First-principles data

- BiMgFe2O6 (R3): HSE06 hybrid DFT calculated least direct gap 1.46 eV
- EuCrO5H (P2_1/c): r2SCAN meta-GGA effective density of valence states at 300 K 1.5e+21 per cm³, distance to the next valence band of its spin 0.00 eV, distance to the valence top of the other spin 0.11 eV
- NdCu4Ag (F-43m): r2SCAN meta-GGA plasma frequency 3.22 eV, rms Fermi velocity 3.97 ×10⁵ m/s, resistivity times mean free path 21.4 ×10⁻¹⁶ Ω m²
- C2O2Cl4 (P2_1/c): r²SCAN+rVV10 electron density of states mass 12 m_e, effective density of conduction states at 300 K 9.8e+20 per cm³, distance to the next conduction band 0.00 eV, hole mass 6.3 m_e, hole density of states mass 6.8 m_e, effective density of valence states at 300 K 4.4e+20 per cm³